NiAl3 (Pnma), Pb substituting for Al (3-fold site), 1 in 24 by DFT (PBEsol) → ΔE_sub 1.95 eV
Ga₃Al₂N₃As₂ (No. 8) by r2SCAN meta-GGA → atomic volume 14.9 Å3/atom
(112̄0)-oriented MgCd₂Zn₂Se₅ surface (No. 160), slab thickness = 6.2 Å by HSE06 hybrid DFT → computed lowest direct bandgap 2.703 eV
Y₃Rh₉Sn₃Si₂ (No. 189), neutral point defect V_Si, supercell size: 34 atoms by r²SCAN+D3(BJ) → density of states within about 0.4 eV of the Fermi energy 0.374 states/eV per atom